Compound	Symmetry	Case	Functional	Remark	Result
Si(100)-(2×1), with one OH and one H on each dimer, and every OH on the same side of the row	-	band of the bend of SiH bonded to three Si (2 modes per cell) at the reacting site after the step O-H* + HfCl4 → O-HfCl3* + HCl, 1.2 nm² cell	r2SCAN+rVV10	not checked against measurements; this method's intensities are noisy on Si and Ge, and weak ones by twofold or more; the product may have lower forms	infrared intensity I$_{⊥}$ (per cell, field perpendicular to the surface plane) 0.4 km/mol
interstitial H in amorphous In-Ga-Zn oxide (In:Ga:Zn = 3:2:1)	-	Fermi level at the conduction band minimum, against ½H2	DD-PBE0	a learned potential made the glass; not checked against measurements	standard deviation over samples of the lowest formation energy among all sites, charge +1 0.15 eV; inter-sample SD of ΔE$_{f}$ at the energetically preferred site in the -1 charge state (only the hydride included in the -1 state) 0.21 eV
Ru(0001) (clean surface)	-	O atom (in OH; bonded to H, and to 3 Ru of the surface) of reacted MeSO3H (split into CH3O2S (on Ru) and OH (on Ru)), coverage = 0.99/nm2	r2SCAN on r2SCAN+rVV10 geometries	other products may be lower	Bader charge on O in the ground state -1.20 e; Bader charge on O in the core-hole state, including the charge of the hole -0.84 e; Bader electrons gained by the adsorbate upon core-hole creation (overestimates the charge transfer) 0.54
reaction cyclo[CCHCHCHCHCH]* → CHCHCHCHCHC* on Al-terminated γ-TiAl(110)	-	-	optB88-vdW//rev-vdW-DF2	not checked against measurements	ΔE$_{rxn}$ (species adsorbed separately) -0.28 eV
elementary step SiBr$_{3}$I* + * → SiBr$_{2}$I* + Br* on tetragonal WSi$_{2}$(112) with Si termination	-	-	harmonic transition-state theory on optB88-vdW//rev-vdW-DF2	the same calculation in rev-vdW-DF2 missed its lab check on barriers; an adsorbate has partly split; the barrier may be far too high, as the path may not begin at the reactant's lowest pose; the saddle is mainly another motion than the bond's breaking	log10 of the rate constant of the forward reaction in s⁻¹ at 200 °C 5.1; log10 of the rate constant of the forward reaction in s⁻¹ at 300 °C 6.3; log10 of the rate constant of the forward reaction in s⁻¹ at 400 °C 7.3
non-crystalline SiOₓ of composition x = 1.75 (Si$_{40}$O$_{70}$ cell)	-	reaction Si-O + NH3 → Si-NH2 + H-O of one molecule with one Si-O bond, attack on the Si of an SiO4 unit at one 1.63 Å bond chosen for a low saddle point, leaving O shared by 2 Si with a bridging angle of 140°	r2SCAN on r2SCAN+rVV10 geometries	not checked against measurements; the glass is a bond-switching model	pre-reactive complex energy relative to the separated reactants (free molecule and empty glass) -0.40 eV
gas-phase ligand exchange Cu(iPr-amd) + SiH3N(CH3)2 → Cu(N(CH3)2) + SiH3N(C(CH3)(NCH(CH3)2))(CH(CH3)2)	-	iPr-amd: N,N'-diisopropylacetamidinate	PW6B95-D3(BJ)//ωB97X-D3(BJ)	not checked against measurements	reaction enthalpy ΔH$_{r}$ (298 K) 81.1 kJ/mol
SrIrIn2	Cmcm	r2SCAN structure, axes a < c < b	r2SCAN + Boltzmann transport with a constant relaxation time	this method missed its lab check on Hall coefficients for a constant mean free path; the mean Hall coefficient's sign depends on the scattering that is assumed; so anisotropic that a polycrystal's value can lie far from the mean	weak-field ordinary Hall coefficient at 295 K with the magnetic field along the a axis -1.77 ×10⁻¹⁰ m³/C; low-field Hall coefficient R$_{0}$ for H ∥ b at T = 295 K 1.88 ×10⁻¹⁰ m³/C; low-field ordinary Hall coefficient R$_{H}$ at 295 K for B ∥ c 1.59 ×10⁻¹⁰ m³/C; direction-averaged initial slope dρ_H/dB of the ordinary Hall resistivity at 295 K (negative if electron-like) 0.565 ×10⁻¹⁰ m³/C
free pair of neutral lithium and aluminum atoms	-	pair potential normalized to the Coulomb repulsion of the bare nuclei, lowest electronic state obtained	scalar-relativistic r2SCAN	not checked against measurements	screening function χ at an internuclear separation of 0.25 Å 0.286; screening function χ at an internuclear separation of 0.3 Å 0.244; screening function χ at an internuclear separation of 0.35 Å 0.213; screening function χ at an internuclear separation of 0.4 Å 0.185; screening function χ at an internuclear separation of 0.45 Å 0.158; screening function χ at an internuclear separation of 0.5 Å 0.134
4H-SiC	-	B–vacancy defect pair (B$_{\mathrm{Si}}$–V$_{\mathrm{C}}$), 4H polytype, charge 0, spin 1/2, on the hexagonal site of C and the quasi-cubic site of Si, about Cs symmetry, nucleus: Si with 3 C at 1.88 Å, with the most spin	r2SCAN on HSE06 geometries	-	local spin population from Voronoi analysis 0.413 electrons
surface decomposition of Ni(CH$_{2}$CHCH$_{2}$)* to Ni(CH$_{2}$CHCH)* + H* on the Si termination of NiSi$_{2}$(111)	-	-	RPBE//rev-vdW-DF2	this method puts whole depositions too far uphill	ΔE$_{rxn}$ (species adsorbed separately) 0.95 eV
a-SiO$_{2}$ (4.1 OH/nm²)	-	reaction [C4H9O3P]H* + Hf(OtBu)4 → [C4H9O3P]Hf(OtBu)3* + tBuOH (Hf(OtBu)4 = tetrakis(tert-butoxo)hafnium) at a full inhibitor layer of butylphosphonic acid (bound by BuPO3H2 + OH* → PC4H10O3* + H2O; 3.4 per nm²), 1.45 nm² supercell	ωB97M-V//r2SCAN+rVV10	not checked against measurements; one patch of a glass that a learned potential made; the slab has a lower form; the top may be a constrained point on the way into the layer	saddle-point energy relative to the isolated reactants -1.03 eV